Computed values

| Crystal | Symmetry | Functional | Result |
|---|---|---|---|
| Zr6CuSn | Pm-3 | SG4 | formation energy -0.2 eV per atom |
| Hf2Co4AgAu | I4/mmm | GGA-PBEsol | computed band gap 0.0 eV |
| CaTlInBr2Cl2 | Cm | optPBE-vdW | formation energy -1.7 eV per atom |
| Ru2Al3 | P-3m1 | SCAN | volume 15 Å³ per atom |